TaH3(CH3O)2 + H2 → TaH4(CH3O) + CH3OH (gas-phase protonolysis) was studied in ωB97X-D3(BJ), where its Ta-H bond length in the first product (bond formed by the reaction) equals 1.75 Å, its Ta-H Mayer BO (bond formed, product 1) equals 0.97, its Hirshfeld charge of Ta in the first product equals 0.60 e, its H-O bond length in the second product (bond formed by the reaction) equals 0.96 Å and its Mayer bond order of the second product's new hydrogen–oxygen bond equals 0.98.